Calculated properties

According to r²SCAN+rVV10, the band of the antisymmetric Si-Cl stretch of Cl bonded to Hf and Si (mixed with the antisymmetric Hf-O stretch of O bonded to three Hf and Si; antisymmetric Hf-O stretch of OH bonded to two Hf; one mode per cell) at the reacting site after the step O-H* + SiCl4 → O-SiCl3* + HCl on hydroxylated m-HfO2(-111) surface (OH coverage: 2.3 nm⁻² terminal, 2.3 nm⁻² bridging) (1.3 nm² cell) (remark: such values missed their lab check in r2SCAN+rVV10; the product may have lower forms; less sure, as it couples to atoms that were held) has a harmonic normal-mode frequency of 433 cm⁻¹ and a harmonic frequency ω of the deuterated analog (D for H) of 427 cm⁻¹. At the r²SCAN+rVV10 level, the band of the skeletal bend at CH bonded to two C and Hf (the lower in wavenumber of 2 such; 4 modes per cell) at the reacting site after the step O-H* + HfCp2Cl2 → O-Hf(C5H5)2Cl* + HCl on Q³ α-cristobalite SiO2(101) surface (4.9 SiOH nm⁻²) (1.6 nm² cell) (remark: such values missed their lab check in r2SCAN+rVV10; the product may have lower forms) shows an intensity-weighted band center in the harmonic approximation of 629 cm⁻¹ and a harmonic frequency ω of the deuterated analog (D for H) of 557 cm⁻¹. At the r²SCAN+rVV10 level, the band of the symmetric Ir-Si stretch of SiH2 bonded to three Ir (mixed with the rock of SiH2 bonded to three Ir; bend of IrH bonded to 9 Ir and Si; one mode per cell) at the reacting site before the step SiH3* → SiH2* + H* (earlier: SiH4 dissociates at its bond to H) on bare (111)-oriented Ir (1.0 nm² cell) (remark: such values missed their lab check in r2SCAN+rVV10; one H had left the Si atom beforehand, which the equation doesn't show) shows a harmonic normal-mode frequency of 354 cm⁻¹. According to rev-vdW-DF2, the band of the bend of CH bonded to two C and Pt (the 2nd highest in wavenumber of 7 such; one mode per cell) at the reacting site after the step Pt(MeCp)Me3 → Pt(MeCp)Me2* + Me* on O/Ru(0001) at θ = 1/4 ML, hcp hollow sites, (2×2) (1.0 nm² cell) (remark: such values missed their lab check in r2SCAN+rVV10; the product may have lower forms) has a harmonic normal-mode frequency of 1201 cm⁻¹.